Simulation summary

| Formula | Symmetry | Theory | Remark | Result |
|---|---|---|---|---|
| hexagonal BBeCo | P-62m, #189 | r²SCAN | the magnetic order is undecided | absolute spin polarisation at the Fermi level 14 % |
| Hf3Fe2Si3 | Cmcm | r²SCAN | - | absolute spin polarisation at the Fermi level 6 % |
| Ti2NiOs | Fm-3m | r²SCAN | - | absolute spin polarisation at the Fermi level 19 % |
| tetragonal B2Co5Ti3 | P4/mbm, #127 | r²SCAN | - | absolute spin polarisation at the Fermi level 82 % |
| tetragonal CaO4Pt2 | P4_2/mmc, #131 | r²SCAN | the magnetic order is undecided | absolute spin polarisation at the Fermi level 26 %; FM stabilisation energy against the most favourable competing order 2 meV per magnetic atom |
| tetragonal AlEu2O6Si | P4/mmm, #123 | r²SCAN | - | absolute spin polarisation at the Fermi level 100 % |
| orthorhombic B4UV | Cmmm, #65 | r²SCAN | - | absolute spin polarisation at the Fermi level 0.0 % |
| Ti3Pd2In3 | P-62m | PBE | - | absolute spin polarisation at the Fermi level 3 % |